| Crystal | Space group | Functional | Bulk modulus [GPa] |
|---|---|---|---|
| In4Te3 | Pnnm | PBEsol | 32 |